DFT results

SiO2 on (001)-oriented Si0.75Ge0.25 strained to match the silicon lattice, Si vacancy (charge -2; 8.9 Å into the Si0.75Ge0.25 from the interface; nearest its centre are Si at 1.2 Å, Si at 2.1 Å and Si at 2.1 Å) in a stack by PBEsol on HSE06 geometries (remark: atoms' shifts narrowly missed their lab check; one small model of the interface; the alloy is an ordered stand-in) => initial-state Si 2p core-electron binding energy shift (ΔCEBE) induced by the defect on one atom lying 3.6 Å from its centre, the higher in value of 2 classes at that radius -0.32 eV, initial-state Ge 2p XPS shift produced by the defect at a single atomic site 3.7 Å from its center -0.42 eV, initial-state Si 2p XPS shift produced by the defect at a single atomic site 3.7 Å from its center -0.29 eV, mean initial-state Si 2p core-level shift (CLS) in binding energy due to the defect for 3 atoms at 3.8 Å from its centre -0.60 eV, initial-state Ge 2p XPS shift produced by the defect at a single atomic site 3.8 Å from its center -0.59 eV, initial-state Si 2p XPS shift produced by the defect at a single atomic site 3.9 Å from its center -0.63 eV
SiO2 on the (0001) and (000-1) surfaces of 4H-SiC, C dangling bond (backed by three Si, a C adatom over a second-layer C) with N in place of the C (charge 0; 0.3 Å into the amorphous SiO2 from the interface at the Si face (0001) of 4H-SiC; nearest its centre are N at 0.0 Å, Si at 1.8 Å and Si at 1.8 Å) in a stack by PBEsol on HSE06 geometries (remark: atoms' shifts narrowly missed their lab check; one small model of the interface; atoms move off their sites) => mean initial-state Si 2p core-level shift (CLS) in binding energy due to the defect for 2 atoms at 1.8 Å from its centre 0.06 eV, initial-state Si 2p XPS shift produced by the defect at a single atomic site 2.0 Å from its center -0.12 eV, initial-state C 1s XPS shift produced by the defect at a single atomic site 2.5 Å from its center 1.16 eV, mean initial-state C 1s core-level shift (CLS) in binding energy due to the defect for 2 atoms at 2.6 Å from its centre -0.75 eV, initial-state O 1s XPS shift produced by the defect at a single atomic site 2.6 Å from its center -0.61 eV, initial-state O 1s core-electron binding energy shift (ΔCEBE) induced by the defect on one atom lying 3.5 Å from its centre, the lower in value of 2 classes at that radius -0.34 eV
amorphous SiO2 between TiN(001) electrodes with 1.7 more O per nm², N on O's site (1.9 Å into the amorphous SiO2 from the electrode's outer plane; nearest its centre are N at 0.0 Å, Si at 1.6 Å and Si at 1.7 Å) in a stack by PBEsol on r2SCAN geometries (remark: atoms' shifts narrowly missed their lab check; one small model of the interface) => initial-state Si 2p XPS shift produced by the defect at a single atomic site 1.6 Å from its center -0.81 eV, initial-state Si 2p XPS shift produced by the defect at a single atomic site 1.7 Å from its center -0.73 eV, initial-state Ti 2p XPS shift produced by the defect at a single atomic site 2.0 Å from its center 0.02 eV, initial-state ΔBE(O 1s) due to the defect (avg. of 2 atoms, lower ΔBE of 2 site types 2.6 Å from defect center) -0.33 eV, initial-state O 1s core-electron binding energy shift (ΔCEBE) induced by the defect on one atom lying 2.6 Å from its centre, the higher in value of 2 classes at that radius 0.01 eV, initial-state N 1s XPS shift produced by the defect at a single atomic site 2.6 Å from its center -0.07 eV
HfO2/SiO2 on Si(001), interstitial O (charge 0; 1.4 Å into the amorphous SiO2 from the Si/SiO2 interface at the channel's upper face; nearest its centre are O at 0.0 Å, Si at 1.6 Å and Si at 1.6 Å) in a stack by PBEsol on HSE06 geometries (remark: atoms' shifts narrowly missed their lab check; one small model of the interface; atoms move off their sites) => initial-state Si 2p core-level shift (CLS) in binding energy due to the defect for a single atom at 4.2 Å from its centre (highest in value of 3 inequivalent sites there) 0.37 eV
SiO2 with an underlying Si3N4 layer, interstitial O (charge +1; spin moment 1 μB; 2.9 Å into the amorphous Si3N4 from the interface; nearest its centre are O at 0.0 Å, Si at 1.6 Å and Si at 1.6 Å) in a stack by PBEsol on HSE06 geometries (remark: atoms' shifts narrowly missed their lab check; one small model of the interface; atoms move off their sites) => initial-state Si 2p core-electron binding energy shift (ΔCEBE) induced by the defect on one atom lying 1.6 Å from its centre, the lower in value of 2 classes at that radius 0.55 eV, initial-state Si 2p core-electron binding energy shift (ΔCEBE) induced by the defect on one atom lying 1.6 Å from its centre, the higher in value of 2 classes at that radius 0.70 eV, initial-state N 1s core-electron binding energy shift (ΔCEBE) induced by the defect on one atom lying 2.6 Å from its centre, the lower in value of 2 classes at that radius 0.17 eV, initial-state N 1s core-electron binding energy shift (ΔCEBE) induced by the defect on one atom lying 2.6 Å from its centre, the higher in value of 2 classes at that radius 3.01 eV, defect-induced N 1s XPS binding energy shift in the initial-state approximation for an atom located 2.7 Å from the center of the defect, ranked 3rd of the 3 types there in descending order of value 0.32 eV, N 1s initial-state CLS induced by the defect, mean over 2 atoms at a distance of 2.7 Å from the defect centre, 2nd highest in value among 3 atom classes at that distance 0.46 eV
Si4O5N2/Si(001) interface, N vacancy (charge 0; spin moment 1 μB; 1.6 Å into the amorphous Si4O5N2 from the interface; nearest its centre are Si at 1.4 Å, Si at 1.6 Å and O at 2.2 Å) in a stack by PBEsol on HSE06 geometries (remark: atoms' shifts narrowly missed their lab check; one small model of the interface; the carrier is trapped on other atoms nearby) => initial-state Si 2p XPS shift produced by the defect at a single atomic site 3.1 Å from its center 0.11 eV, initial-state N 1s XPS shift produced by the defect at a single atomic site 3.1 Å from its center -0.21 eV, initial-state Si 2p XPS shift produced by the defect at a single atomic site 3.6 Å from its center 0.19 eV